Calculated properties

V_C near the SiO2/4H-SiC(11-20) interface, on the 4H-SiC side, 0.7 Å from interface 1, site with 4 Si nearest neighbors / HSE (remark: one site in one model; includes a wider rearrangement of the stack; this method missed its lab check) / Fermi level above the 4H-SiC VBM at which charge states -1 and -2 have equal formation energy 2.96 eV / energy of the 4H-SiC CBM above the -1/-2 transition level 0.17 eV / E_t − E_v (-1/-2), a-SiO2 5.37 eV / trap depth below the conduction band of amorphous SiO2, -1/-2 transition 2.11 eV